Calculated properties

At the r2SCAN meta-GGA level, neutral titanium on the zinc site in TiPd₃Zn₂ (space group P4/mmm) (24-atom cell, from the pure elements) shows a formation energy of 0.14 eV.

According to r2SCAN meta-GGA, a neutral oxygen vacancy (site 1 of 4) in MgZrTa₂O₈ (space group P2) (24-atom cell) has a mean outward shift of the defect site's first shell of neighbours of -0.039 Å and a largest shift of a host atom of 0.119 Å.